Formula  Symmetry  System  Method  Result
WMoS4  C2/m  sheet, 2L  PBE+D3(BJ)  cleavage energy 0.56 J/m²
HfFe2  Fd-3m  Ta substituting for Hf, 1 in 8  DFT (PBEsol)  density of states within about 0.4 eV of the Fermi level 0.923 states/eV per atom; spin polarisation near the Fermi level -11.70 %; net spin moment of the cell 24.52 μB; largest spin moment on one atom 1.755 μB
3C-SiC  F-43m  P substituting for C, 1 in 27  DFT (PBEsol)  lattice constant a 4.389 Å; mean distance from the doped site to its 4 nearest neighbours 2.146 Å; change in volume per atom 2.043 %
Sn2Si3C4Ge  P3m1  Ge_C⁰ defect (next to 1 Si), supercell size: 40 atoms  DFT-LDA  density of states within about 0.4 eV of the Fermi level 0.109 states/eV per atom
SnSi5C4Ge2  P3m1  V_Si⁰ defect (site 3 of 5), supercell size: 36 atoms  DFT (PBE)  density of states within about 0.4 eV of the Fermi level 0.118 states/eV per atom
YCuCoP2  I-4m2  (100) facet, film 3.9 angstroms in thickness  DFT (PBE)  surface energy 1.09 J/m²
hR6-CaSi2  -  Cd_Ca defect, 1/8 substitution  SCAN  density of states within about 0.4 eV of the Fermi level 0.172 states/eV per atom
C15b MgCu4Sn  -  Ga_Mg defect, 1/4 substitution  r2SCAN meta-GGA  substitution energy 1.00 eV